DFT results

With r²SCAN+rVV10, we obtain for a shorted capacitor of wurtzite AlN (0001) between IrO2-ended SrIrO3(001) electrodes (8 cation planes thick, cubic perovskite SrIrO3 strained to fit the film, single domain, planes counted from the interface that the polarization points away from) (remark: not checked against measurements; an electrode reconstructed; an interface reacted) a density of states at the Fermi level in cation plane 1 of 0.0030 per eV per cation, a density of states at the Fermi level in cation plane 2 of 0.00034 per eV per cation, a density of states at the Fermi level in cation plane 3 of 3.9e-05 per eV per cation, a density of states at the Fermi level in cation plane 4 of 5.3e-06 per eV per cation, a density of states at the Fermi level in cation plane 5 of 6.4e-06 per eV per cation and a density of states at the Fermi level in cation plane 6 of 6.2e-05 per eV per cation. With r²SCAN+rVV10, we obtain for a shorted capacitor of polar (Pca21) Hf0.5Zr0.5O2 (001) between Cu(111) electrodes (8 cation planes thick, ordered alloy, fcc Cu strained to fit the film, abrupt single-domain model, polarization counted from cubic fluorite, planes counted from the interface that the polarization points away from) (remark: not checked against measurements) a density of states at the Fermi level in cation plane 1 of 0.040 per eV per cation, a density of states at the Fermi level in cation plane 2 of 0.0019 per eV per cation, a density of states at the Fermi level in cation plane 3 of 0.00012 per eV per cation, a density of states at the Fermi level in cation plane 4 of 1.3e-05 per eV per cation, a density of states at the Fermi level in cation plane 5 of 4.2e-05 per eV per cation and a density of states at the Fermi level in cation plane 6 of 0.00051 per eV per cation. Calculations on a shorted thin-film capacitor of wurtzite-structured Al0.67Sc0.33N(0001) with Ti-terminated TiN(111) as top and bottom electrodes (12 cation planes thick, ordered alloy with zigzag chains of the rarer cation, rock-salt TiN strained to fit the film, abrupt single-domain model, planes counted from the interface that the polarization points away from) with r²SCAN+rVV10 (remark: not checked against measurements; the electrode is strained by up to 5.6%) yield a density of states at the Fermi level in cation plane 1 of 0.056 per eV per cation, a density of states at the Fermi level in cation plane 2 of 0.0075 per eV per cation, a density of states at the Fermi level in cation plane 3 of 0.00079 per eV per cation, a density of states at the Fermi level in cation plane 4 of 8.5e-05 per eV per cation, a density of states at the Fermi level in cation plane 5 of 1.4e-05 per eV per cation and a density of states at the Fermi level in cation plane 6 of 2.6e-06 per eV per cation. With r²SCAN+rVV10, we obtain for a short-circuited Ru(0001)/Hf0.5Zr0.5O2(111)/Ru(0001) capacitor with a polar Pca2_1 film (6 cation planes thick, ordered alloy, hcp Ru strained to fit the film, abrupt single-domain model, polarization counted from cubic fluorite, polarized from bottom to top, with one added H atom just under cation plane 2 from the bottom (by its place in the cubic fluorite), one per 45 Å², neutral cell, planes counted from the interface that the polarization points away from) (remark: not checked against measurements) a density of states at the Fermi level in cation plane 1 of 0.085 per eV per cation, a density of states at the Fermi level in cation plane 2 of 0.0040 per eV per cation, a density of states at the Fermi level in cation plane 3 of 0.00020 per eV per cation, a density of states at the Fermi level in cation plane 4 of 0.00037 per eV per cation, a density of states at the Fermi level in cation plane 5 of 0.0068 per eV per cation and a density of states at the Fermi level in cation plane 6 of 0.13 per eV per cation. Calculations on the short-circuited VN/o-HfO2/VN heterostructure (polar Pca2_1 phase, N-terminated electrodes, all layers (111)-oriented) (6 cation planes thick, rock-salt VN strained to fit the film, abrupt single-domain model, polarization counted from cubic fluorite, planes counted from the interface that the polarization points away from) with r²SCAN+rVV10 (remark: not checked against measurements; the electrode is strained by up to 7.3%; an electrode reconstructed) yield a density of states at the Fermi level in cation plane 1 of 0.014 per eV per cation, a density of states at the Fermi level in cation plane 2 of 0.0011 per eV per cation, a density of states at the Fermi level in cation plane 3 of 5.1e-05 per eV per cation, a density of states at the Fermi level in cation plane 4 of 2.6e-05 per eV per cation, a density of states at the Fermi level in cation plane 5 of 0.00069 per eV per cation and a density of states at the Fermi level in cation plane 6 of 0.013 per eV per cation. Calculations on a shorted capacitor of wurtzite Al0.67Sc0.33N (0001) between Al(111) electrodes (8 cation planes thick, ordered alloy with zigzag chains of the rarer cation, fcc Al strained to fit the film, abrupt single-domain model, with 1 N removed and 1 O added for each outermost cation at its top interface, polarized away from the top interface, planes counted from the interface that the polarization points away from) with r²SCAN+rVV10 (remark: not checked against measurements) yield a density of states at the Fermi level in cation plane 1 of 0.074 per eV per cation, a density of states at the Fermi level in cation plane 2 of 0.0024 per eV per cation, a density of states at the Fermi level in cation plane 3 of 0.00042 per eV per cation, a density of states at the Fermi level in cation plane 4 of 7.6e-05 per eV per cation, a density of states at the Fermi level in cation plane 5 of 0.00013 per eV per cation and a density of states at the Fermi level in cation plane 6 of 0.00055 per eV per cation. With r²SCAN+rVV10, we obtain for a short-circuited Pt(001)/wurtzite AlN(0001)/Pt(001) capacitor (8 cation planes thick, fcc Pt strained to fit the film, abrupt single-domain model, planes counted from the interface that the polarization points away from) (remark: not checked against measurements) a density of states at the Fermi level in cation plane 1 of 0.0088 per eV per cation, a density of states at the Fermi level in cation plane 2 of 0.0013 per eV per cation, a density of states at the Fermi level in cation plane 3 of 0.00013 per eV per cation, a density of states at the Fermi level in cation plane 4 of 2.5e-05 per eV per cation, a density of states at the Fermi level in cation plane 5 of 7.8e-05 per eV per cation and a density of states at the Fermi level in cation plane 6 of 0.00049 per eV per cation. With r²SCAN+rVV10, we obtain for a shorted capacitor of polar (Pca21) ZrO2 (001) between Rh(111) electrodes (8 cation planes thick, fcc Rh strained to fit the film, abrupt single-domain model, polarization counted from cubic fluorite, planes counted from the interface that the polarization points away from) (remark: not checked against measurements) a density of states at the Fermi level in cation plane 1 of 0.044 per eV per cation, a density of states at the Fermi level in cation plane 2 of 0.0022 per eV per cation, a density of states at the Fermi level in cation plane 3 of 0.00015 per eV per cation, a density of states at the Fermi level in cation plane 4 of 1.2e-05 per eV per cation, a density of states at the Fermi level in cation plane 5 of 3.2e-05 per eV per cation and a density of states at the Fermi level in cation plane 6 of 0.00043 per eV per cation. Calculations on the Rh(001)/P4mm-BaTiO3(001)/Rh(001) junction in short circuit (16 cation planes thick, ending in TiO2 below and BaO above, fcc Rh strained to fit the film, abrupt single-domain model, polarized toward the top interface, reached by spontaneous reversal from the opposite polarity, planes counted from the interface that the polarization points away from) with r²SCAN+rVV10 (remark: not checked against measurements) yield a density of states at the Fermi level in cation plane 1 of 0.16 per eV per cation, a density of states at the Fermi level in cation plane 2 of 0.0065 per eV per cation, a density of states at the Fermi level in cation plane 3 of 0.0069 per eV per cation, a density of states at the Fermi level in cation plane 4 of 0.00017 per eV per cation, a density of states at the Fermi level in cation plane 5 of 0.00029 per eV per cation and a density of states at the Fermi level in cation plane 6 of 4.8e-06 per eV per cation. Calculations on a shorted thin-film capacitor of wurtzite-structured AlN(0001) with Al-terminated CoAl(001) as top and bottom electrodes (8 cation planes thick, CsCl-type CoAl strained to fit the film, abrupt single-domain model, planes counted from the interface that the polarization points away from) with r²SCAN+rVV10 (remark: not checked against measurements) yield a density of states at the Fermi level in cation plane 1 of 0.0015 per eV per cation, a density of states at the Fermi level in cation plane 2 of 0.00014 per eV per cation, a density of states at the Fermi level in cation plane 3 of 1.5e-05 per eV per cation, a density of states at the Fermi level in cation plane 4 of 3.1e-06 per eV per cation, a density of states at the Fermi level in cation plane 5 of 3.3e-05 per eV per cation and a density of states at the Fermi level in cation plane 6 of 0.00024 per eV per cation. Calculations on a short-circuited Mo(110)/Hf0.5Zr0.5O2(001)/Mo(110) capacitor with a polar Pca2_1 film (8 cation planes thick, ordered alloy, bcc Mo strained to fit the film, abrupt single-domain model, polarization counted from cubic fluorite, with 1/2 O added and 1/2 H added for each outermost cation at its top interface, polarized toward the top interface, planes counted from the interface that the polarization points away from) with r²SCAN+rVV10 (remark: not checked against measurements) yield a density of states at the Fermi level in cation plane 1 of 0.085 per eV per cation, a density of states at the Fermi level in cation plane 2 of 0.0047 per eV per cation, a density of states at the Fermi level in cation plane 3 of 0.00026 per eV per cation, a density of states at the Fermi level in cation plane 4 of 2.3e-05 per eV per cation, a density of states at the Fermi level in cation plane 5 of 3e-05 per eV per cation and a density of states at the Fermi level in cation plane 6 of 0.00036 per eV per cation. Calculations on a shorted capacitor of tetragonal (P4mm) BaTiO3 (001) between RuO2-ended SrRuO3(001) electrodes (17 cation planes thick, ending in BaO, at -2% biaxial strain, cubic perovskite SrRuO3 strained to fit the film, abrupt single-domain model, planes counted from the interface that the polarization points away from) with r²SCAN+rVV10 (remark: not checked against measurements) yield a density of states at the Fermi level in cation plane 1 of 0.018 per eV per cation, a density of states at the Fermi level in cation plane 2 of 0.0063 per eV per cation, a density of states at the Fermi level in cation plane 3 of 0.00044 per eV per cation, a density of states at the Fermi level in cation plane 4 of 8.1e-05 per eV per cation, a density of states at the Fermi level in cation plane 5 of 3.1e-06 per eV per cation and a density of states at the Fermi level in cation plane 6 of 2.1e-06 per eV per cation. With r²SCAN+rVV10, we obtain for a short-circuited Pt(111)/wurtzite Al0.67Sc0.33N(0001)/Pt(111) capacitor (8 cation planes thick, ordered alloy with zigzag chains of the rarer cation, fcc Pt strained to fit the film, abrupt single-domain model, with 2/3 N added for each outermost cation at its top interface, polarized toward the top interface, planes counted from the interface that the polarization points away from) (remark: not checked against measurements) a density of states at the Fermi level in cation plane 1 of 0.022 per eV per cation, a density of states at the Fermi level in cation plane 2 of 0.0030 per eV per cation, a density of states at the Fermi level in cation plane 3 of 0.00035 per eV per cation, a density of states at the Fermi level in cation plane 4 of 7e-05 per eV per cation, a density of states at the Fermi level in cation plane 5 of 4.3e-05 per eV per cation and a density of states at the Fermi level in cation plane 6 of 0.00025 per eV per cation. Calculations on a shorted capacitor of polar (Pca21) Hf0.5Zr0.5O2 (001) between Ti-ended TiN(111) electrodes (10 cation planes thick, ordered alloy, rock-salt TiN strained to fit the film, abrupt single-domain model, polarization counted from cubic fluorite, planes counted from the interface that the polarization points away from) with r²SCAN+rVV10 (remark: not checked against measurements; the film became distorted at an interface) yield a density of states at the Fermi level in cation plane 1 of 0.23 per eV per cation, a density of states at the Fermi level in cation plane 2 of 0.013 per eV per cation, a density of states at the Fermi level in cation plane 3 of 0.0018 per eV per cation, a density of states at the Fermi level in cation plane 4 of 0.00017 per eV per cation, a density of states at the Fermi level in cation plane 5 of 6.2e-05 per eV per cation and a density of states at the Fermi level in cation plane 6 of 0.00023 per eV per cation. Calculations on a shorted metal-insulator-metal capacitor with IrAl(110) electrodes and a wurtzite AlN(0001) dielectric (8 cation planes thick, CsCl-type IrAl strained to fit the film, abrupt single-domain model, planes counted from the interface that the polarization points away from) with r²SCAN+rVV10 (remark: not checked against measurements; the electrode is strained by up to 5.8%) yield a density of states at the Fermi level in cation plane 1 of 0.0043 per eV per cation, a density of states at the Fermi level in cation plane 2 of 0.00053 per eV per cation, a density of states at the Fermi level in cation plane 3 of 5e-05 per eV per cation, a density of states at the Fermi level in cation plane 4 of 1e-05 per eV per cation, a density of states at the Fermi level in cation plane 5 of 3.4e-05 per eV per cation and a density of states at the Fermi level in cation plane 6 of 0.00028 per eV per cation. With r²SCAN+rVV10, we obtain for the Pt(001)/P4mm-PbTiO3(001)/Pt(001) junction in short circuit (9 cation planes thick, ending in PbO, fcc Pt strained to fit the film, abrupt single-domain model, planes counted from the interface that the polarization points away from) (remark: not checked against measurements) a density of states at the Fermi level in cation plane 1 of 0.13 per eV per cation, a density of states at the Fermi level in cation plane 2 of 0.034 per eV per cation, a density of states at the Fermi level in cation plane 3 of 0.0048 per eV per cation, a density of states at the Fermi level in cation plane 4 of 0.0013 per eV per cation, a density of states at the Fermi level in cation plane 5 of 0.00020 per eV per cation and a density of states at the Fermi level in cation plane 6 of 0.00057 per eV per cation. Calculations on a shorted thin-film capacitor of wurtzite-structured AlN(0001) with Ti-terminated TiN(111) as top and bottom electrodes (12 cation planes thick, rock-salt TiN strained to fit the film, abrupt single-domain model, planes counted from the interface that the polarization points away from) with r²SCAN+rVV10 (remark: not checked against measurements) yield a density of states at the Fermi level in cation plane 1 of 0.027 per eV per cation, a density of states at the Fermi level in cation plane 2 of 0.0016 per eV per cation, a density of states at the Fermi level in cation plane 3 of 0.00022 per eV per cation, a density of states at the Fermi level in cation plane 4 of 2e-05 per eV per cation, a density of states at the Fermi level in cation plane 5 of 1.5e-06 per eV per cation and a density of states at the Fermi level in cation plane 6 of 3e-07 per eV per cation. Calculations on a shorted capacitor of polar (Pca21) Hf0.5Zr0.5O2 (001) between O-ended RuO2(100) electrodes (4 cation planes thick, ordered alloy, rutile RuO2 strained to fit the film, abrupt single-domain model, polarization counted from cubic fluorite, polarity named as it started, planes counted from the interface that the polarization points away from) with r²SCAN+rVV10 (remark: not checked against measurements; the film distorted out of its phase) yield a density of states at the Fermi level in cation plane 1 of 0.049 per eV per cation, a density of states at the Fermi level in cation plane 2 of 0.0028 per eV per cation, a density of states at the Fermi level in cation plane 3 of 0.0032 per eV per cation and a density of states at the Fermi level in cation plane 4 of 0.058 per eV per cation. With r²SCAN+rVV10, we obtain for a shorted capacitor of polar (Pca21) HfO2 (001) between Ti-ended TiN(111) electrodes (4 cation planes thick, rock-salt TiN strained to fit the film, abrupt single-domain model, polarization counted from cubic fluorite, planes counted from the interface that the polarization points away from) (remark: not checked against measurements) a density of states at the Fermi level in cation plane 1 of 0.22 per eV per cation, a density of states at the Fermi level in cation plane 2 of 0.012 per eV per cation, a density of states at the Fermi level in cation plane 3 of 0.021 per eV per cation and a density of states at the Fermi level in cation plane 4 of 0.29 per eV per cation. With r²SCAN+rVV10, we obtain for a shorted capacitor of tetragonal (P4mm) BaTiO3 (001) between Ru-ended RuAl(001) electrodes (17 cation planes thick, ending in BaO, CsCl-type RuAl strained to fit the film, abrupt single-domain model, planes counted from the interface that the polarization points away from) (remark: not checked against measurements; the electrode is strained by up to 5.9%) a density of states at the Fermi level in cation plane 1 of 0.021 per eV per cation, a density of states at the Fermi level in cation plane 2 of 0.052 per eV per cation, a density of states at the Fermi level in cation plane 3 of 0.00084 per eV per cation, a density of states at the Fermi level in cation plane 4 of 0.015 per eV per cation, a density of states at the Fermi level in cation plane 5 of 0.00025 per eV per cation and a density of states at the Fermi level in cation plane 6 of 0.020 per eV per cation. With r²SCAN+rVV10, we obtain for a shorted capacitor of wurtzite Ga0.67Sc0.33N (0001) between Ti-ended TiN(111) electrodes (8 cation planes thick, ordered alloy with zigzag chains of the rarer cation, rock-salt TiN strained to fit the film, single domain, planes counted from the interface that the polarization points away from) (remark: not checked against measurements; an interface reacted) a density of states at the Fermi level in cation plane 1 of 0.086 per eV per cation, a density of states at the Fermi level in cation plane 2 of 0.014 per eV per cation, a density of states at the Fermi level in cation plane 3 of 0.0015 per eV per cation, a density of states at the Fermi level in cation plane 4 of 0.00050 per eV per cation, a density of states at the Fermi level in cation plane 5 of 0.0017 per eV per cation and a density of states at the Fermi level in cation plane 6 of 0.018 per eV per cation. With r²SCAN+rVV10, we obtain for a short-circuited Mo(110)/wurtzite AlN(0001)/Mo(110) capacitor (8 cation planes thick, bcc Mo strained to fit the film, abrupt single-domain model, polarized from bottom to top, with one N moved from the film's outermost layer into the electrode at the bottom interface, one per 42 Å², neutral cell, planes counted from the interface that the polarization points away from) (remark: not checked against measurements) a density of states at the Fermi level in cation plane 1 of 0.021 per eV per cation, a density of states at the Fermi level in cation plane 2 of 0.0011 per eV per cation, a density of states at the Fermi level in cation plane 3 of 0.00011 per eV per cation, a density of states at the Fermi level in cation plane 4 of 1.7e-05 per eV per cation, a density of states at the Fermi level in cation plane 5 of 6.8e-05 per eV per cation and a density of states at the Fermi level in cation plane 6 of 0.00058 per eV per cation. Calculations on wurtzite Al0.67Sc0.33N(0001) sandwiched between short-circuited N-terminated WN(0001) electrodes (8 cation planes thick, ordered alloy with zigzag chains of the rarer cation, NiAs-type WN strained to fit the film, abrupt single-domain model, planes counted from the interface that the polarization points away from) with r²SCAN+rVV10 (remark: not checked against measurements; an electrode reconstructed) yield a density of states at the Fermi level in cation plane 1 of 0.0064 per eV per cation, a density of states at the Fermi level in cation plane 2 of 0.0042 per eV per cation, a density of states at the Fermi level in cation plane 3 of 0.00057 per eV per cation, a density of states at the Fermi level in cation plane 4 of 0.00022 per eV per cation, a density of states at the Fermi level in cation plane 5 of 0.00052 per eV per cation and a density of states at the Fermi level in cation plane 6 of 0.00029 per eV per cation. With r²SCAN+rVV10, we obtain for tetragonal (P4mm) KNbO3(001) sandwiched between SrO-terminated SrNbO3(001) electrodes under short-circuit conditions (17 cation planes thick, ending in NbO2, cubic perovskite SrNbO3 strained to fit the film, abrupt single-domain model, planes counted from the interface that the polarization points away from) (remark: not checked against measurements) a density of states at the Fermi level in cation plane 1 of 0.24 per eV per cation, a density of states at the Fermi level in cation plane 2 of 0.0060 per eV per cation, a density of states at the Fermi level in cation plane 3 of 0.53 per eV per cation, a density of states at the Fermi level in cation plane 4 of 0.0061 per eV per cation, a density of states at the Fermi level in cation plane 5 of 0.40 per eV per cation and a density of states at the Fermi level in cation plane 6 of 0.0057 per eV per cation.